Calculated properties

Hf2Zr3TaCu2 (I4mm)
functional: DFT (PBEsol)
bulk modulus K: 127 GPa

tetragonal ordered GeSe$_{0.25}$Te$_{0.75}$ (P4/mmm, tetragonal)
functional: rSCAN
remark: doubtful: the gap is so narrow that the bands may be crossed or inverted
calculated direct band gap: 0.125 eV

TiAlC2 (P4/mmm)
functional: DFT (PBEsol)
bulk modulus K: 226 GPa

Ge2S3 (R-3), +2% uniaxial strain along [0001]
functional: r2SCAN meta-GGA
calculated band gap E$_{g}$: 0.51 eV